Calculated properties

crystal & symmetry & method & CdTe–CdS mixing energy (F4̄3m endmembers as reference) [meV/atom] \\
\hline
Cd₂TeS & P4̄m2 & PBEsol+D3 & 36.07 \\